DFT results

Silicon replacing lithium (Si$_{Li}$) in rhombohedral FeLa$_{2}$LiO$_{6}$ [R$\bar{3}$] (1 in 4) was studied in r2SCAN (remark: not the ground state), where its net spin moment of the cell equals 15 μB and its largest spin moment on one atom equals 3.185 μB. Within r2SCAN, the (11$\bar{2}$0) facet of trigonal ordered In$_{0.75}$Al$_{0.25}$As$_{0.5}$Sb$_{0.5}$ [P3m1] (6.6 Å film) is found to have an ionization potential of 5.23 eV. Strontium replacing barium (Sr$_{Ba}$) (12-fold site) in tetragonal BaGe$_{3}$ [I4/mmm] (1 in 8) was studied in r²SCAN+SOC (remark: doubtful: it includes the strain energy of another functional's geometry), where its substitution energy equals 0.23 eV. hexagonal PdPt [P$\bar{6}$m2] was studied in LDA, where its theoretical band gap equals 0.00 eV. tetragonal BeGeLi$_{2}$Se$_{4}$ [I$\bar{4}$] was studied in AM05, where its formation energy equals -0.78 eV per atom. Within N12, magnesium replacing zinc (Mg$_{Zn}$) in tetragonal Rh$_{2}$Zn [I4/mmm] (1 in 9) is found to have a density of states within about 0.4 eV of the Fermi level of 1.173 states/eV per atom. Within HSE06, the (11$\bar{2}$0) facet of trigonal AgMnSe$_{2}$ [P$\bar{3}$m1] (5.6 Å film) (remark: doubtful: it includes the strain energy of another functional's geometry) is found to have a surface energy of 0.46 J/m². Within HSE06, rubidium replacing sodium (Rb$_{Na}$) in monoclinic AsNaSSe [Cc] (1 in 8) is found to have a theoretical widest gap near the Fermi level of 1.799 eV and a theoretical gap between filled and empty levels of 1.799 eV. Boron replacing carbon (B$_{C}$) (next to 4 Hf and 2 Zr) in monoclinic ordered Hf$_{0.4}$Zr$_{0.6}$C [C2/m] (1 in 15) was studied in PBEsol, where its density of states within about 0.4 eV of the Fermi level equals 0.177 states/eV per atom. Ni3GeSi2 [P21/m] was studied in rev-vdW-DF2 (remark: doubtful: it includes the strain energy of another functional's geometry), where its formation energy equals -0.35 eV per atom. Within HSE06, the (110) facet of orthorhombic Cu$_{2}$Sc$_{2}$Sn [Cmmm] (7.9 Å film) is found to have a density of states within about 0.2 eV of the Fermi level of 0.546 states/eV per atom. Within r2SCAN, nitrogen replacing oxygen (N$_{O}$) (site 5 of 8) in monoclinic ordered Mg$_{0.125}$Cd$_{0.125}$Zn$_{0.75}$O [Pm] (1 in 16) is found to have a theoretical widest gap near the Fermi level of 1.129 eV and a theoretical gap between filled and empty levels of 0.000 eV. tetragonal Ni$_{5}$Pt$_{3}$Si$_{4}$ [I$\bar{4}$2m] was studied in r²SCAN+rVV10, where its density of states within about 0.4 eV of the Fermi level equals 0.416 states/eV per atom and its energy of mixing from Pt2Si and Ni2Si in the I4/mmm structure equals -26.13 meV/atom. tetragonal Ge$_{2}$Y$_{3}$ [P4/mbm] was studied in PBEsol, where its density of states within about 0.2 eV of the Fermi level equals 0.856 states/eV per atom. Within PBEsol, orthorhombic TiZn$_{6}$Zr$_{5}$ [Cmmm] is found to have a lowest optical phonon at the zone centre (negative if imaginary) of 41.66 cm⁻¹. The (11$\bar{2}$0) facet of rhombohedral Co$_{3}$RhRu$_{3}$ [R3m] (3.9 Å film) was studied in r2SCAN, where its density of states within about 0.2 eV of the Fermi level equals 1.154 states/eV per atom, its spin polarisation near the Fermi level equals -31.79 % and its largest spin moment on one atom equals 2.155 μB.